DFT results

Crystal & Space group & Case & Method & Remark & Result \\
\hline
Nb2YLaO8 & C2 & - & DFT-PBE & - & hole effective mass (harmonic mean over directions) 1.798 m₀ \\
Sn8AuPd(010) & C222 & slab thickness = 5.8 Å & PET-OMat-S (machine-learned potential) & - & surface energy 0.28 J/m2 \\
Ga4InAs4Sb(11-20) & R3m & slab thickness = 8.3 Å & DFT (r2SCAN) & - & EA 3.92 eV \\
Fe2CoAl & P4/mmm & (110) surface, 7.7 Å film & DFT-PBEsol & - & mean nearest-neighbour distance 2.391 angstrom; film thickness measured between the outermost atomic centers 6.093 angstrom; min. internuclear distance 2.343 angstrom \\
Ga2AlAs3(11-20) & P3m1 & slab thickness = 10.0 Å & HSE06@PBE & - & calculated VBM–CBM gap 1.42 eV \\
Si4CGe3 & Amm2 & - & DFT-PBEsol & - & a-axis length 3.692 angstrom; b lattice parameter 7.542 angstrom; c lattice constant 10.59 angstrom \\
HgSO4 & - & Ga substituting for Hg in a sheet, 1 in 4 & DFT-PBE & - & net spin magnetization integrated over the cell 1 Bohr magnetons \\
SnBiSbTe4 & R-3m & sheet, 1 layer & hybrid DFT (HSE06) & doubtful: the step to a band edge, which was taken from another method's bands, may not hold here & calculated VBM–CBM gap 1.00 eV \\
HfMoN2 & P-6m2 & (11-20) surface, 3.6 Å film & PET-MAD-S 1.6 (machine-learned potential) & - & surface energy 1.62 J/m2 \\
Ga3PAs2 & P3m1 & point defect Se_P, site fraction 1/4 & DFT (r2SCAN) & doubtful: it includes the strain energy of another functional's geometry & substitution energy E_sub 0.63 eV \\
WZn6TeN8 & Pm & point defect C_N (site 3 of 6), 6.25% C doping & DFT (r2SCAN) & - & calculated maximum gap around the Fermi energy 0.895 eV; calculated E_LUMO − E_HOMO 0.510 eV \\
AuLiS & Fddd & point defect S_Au⁰, supercell size: 24 atoms, reference: pure elements & DFT-PBE & - & defect formation enthalpy ΔH_f 1.28 eV \\
SnGeSSe & Pm & two-dimensional crystal, layer count 2 & hybrid DFT (HSE06) & doubtful & EA 3.23 eV \\
GaAl3C2O2 & Pm & - & PBE+D3(BJ) & - & volume 11.7 Å3/atom \\
ZnCd5SSe5 & Cm & point defect Au_Cd (site 1 of 5), 10% Au doping & RPBE & doubtful: the moment doesn't fit the electron count, so bands are partly filled on this k-mesh & calculated maximum gap around the Fermi energy 0.318 eV; calculated E_LUMO − E_HOMO 0.000 eV \\
In4PAs2Sb & P3m1 & point defect Sn_P, site fraction 1/4 & DFT-PBEsol & - & substitution energy E_sub 0.93 eV \\